Computed values

At the DD-RSH-CAM level, Na2PbHg3Cl12 [C2/m] shows a calculated band gap by DD-RSH-CAM of 4.33 eV.
At the DD-RSH-CAM level, SnGeO3 [R-3] shows a calculated band gap by DD-RSH-CAM of 3.68 eV.